First-principles data

At the r²SCAN+rVV10 level, a freestanding rutile-type TiO2 (P42/mnm) nanosheet with (110) faces and a thickness of 6 cation layers (2×1 cell, bare, 1 Ba on Ti sites and 1 O vacancy per 38 Å² cell, dopants in the outermost cation layer) (remark: not checked against measurements) shows a solution energy (taking up rock-salt BaO and giving off rutile TiO2) of -0.508 eV per Ba and a doping-induced change in the vacuum level difference (dopant-side surface minus opposite surface) of -1.28 eV.